We ran r²SCAN on Au3AsSe4 (I-42m) and found that its density of states within about 0.2 eV of the Fermi energy is 0.455 states/eV per atom.

When Fe2Pt3Ni3 (P4mm) is calculated with GGA-PBEsol, the formation energy is -0.1 eV/atom.

We ran PET-OMat-S (machine-learned potential) on Cs2ClBr (C2/m, No. 12) (+1.6% biaxial strain in the (001) plane) and found that its atomic volume is 48 Å³ per atom.

When a 2D form of CdF2 (cadmium fluoride) is calculated with GGA-PBEsol, the ionisation energy is 8.8 eV.

When InGaSe2Te (R3m) is calculated with LDA, the formation energy is -0.3 eV/atom.

We ran PET-OMAD-S (machine-learned potential) on Li2AgBi (Fm-3m, No. 225) and found that its formation energy is -0.3 eV/atom.

We ran revPBE on Co2RuPtSi8 (Pmm2, No. 25) and found that its density of states within about 0.4 eV of the Fermi energy is 0.398 states/eV per atom.

When HfOs (Pm-3m) (-2% biaxial strain in the (111) plane) is calculated with r²SCAN, the density of states within about 0.2 eV of the Fermi energy is 0.132 states/eV per atom.